Calculated properties

When ordered CuIn<sub>0.5</sub>Al<sub>0.5</sub>S<sub>2</sub> (I-4, no. 82) is calculated with strained cells' levels (r2SCAN, without spin-orbit coupling), the deformation potential constant E<sub>1</sub> for electrons is 5.3 eV.
When CaGe<sub>2</sub>LiNi<sub>2</sub> (Pmn2<sub>1</sub>, no. 31) is calculated with r2SCAN, the e-ph-limited resistivity at 300 K, minimised over current direction is 18.02 micro-ohm cm, the ratio of the largest to the smallest principal resistivity is 2.55, the phonon-limited resistivity at 77 K from the Ziman formula (r2SCAN) is 3.60 micro-ohm cm, the temperature coefficient of resistivity (TCR) due to electron-phonon scattering at 300 K, calculated with r2SCAN is 0.370 % per K, the τ<sub>Drude</sub> (300 K, r2SCAN) is 19.2 fs and the Drude plasma frequency calculated with r2SCAN is 3.19 eV.
We ran r2SCAN on a (010)-oriented C<sub>3</sub>HfTa<sub>2</sub> surface (Immm, no. 71) and found that its electron work function is 3.34 eV.
When AlN<sub>4</sub>Nb<sub>3</sub> (Pm-3m, no. 221) is calculated with r2SCAN, the E<sub>form</sub> is -0.95 eV per atom.
We ran GW (G0W0 from r2SCAN) on OSrTeZn (P6<sub>3</sub>mc, no. 186) (start: r²SCAN) and found that its calculated bandgap is 3.39 eV.
When As<sub>2</sub>GeK<sub>2</sub> (Ibam, no. 72) is calculated with r2SCAN, the elastic shear modulus is 11 GPa and the Young's modulus is 28 GPa.
We ran AMSET without the carriers' screening of phonons (r2SCAN's bands fitted to HSE06's, with spin-orbit coupling) on ordered Mg<sub>0.5</sub>Cd<sub>0.5</sub>Te<sub>0.5</sub>S<sub>0.5</sub> (R3m, no. 160) and found that its fraction of hole scattering due to polar phonons in the pure crystal at 600 K is 93 %, its p-type power factor anisotropy at 600 K (AMSET, best-axis peak over worst-axis value at the same doping) is 316.1, its p-type PF_max (AMSET, best axis, 600 K) is 8.8 μW/(cm K²), its AMSET electrical conductivity at 600 K for a hole concentration of 10¹⁹ cm⁻³ is 32 S/cm and its μ<sub>h</sub> (p = 10¹⁹ cm⁻³, 600 K, AMSET) is 20 cm²/Vs.
We ran r2SCAN+rVV10, with independent particles on CuIn<sub>2</sub>Y (Cmcm, no. 63) and found that its thin-film extinction coefficient (k) at λ = 193 nm is 2.24, its film RI at 193 nm is 1.04 and its absorber thickness for OD = 3 at λ = 193 nm is 50 nm.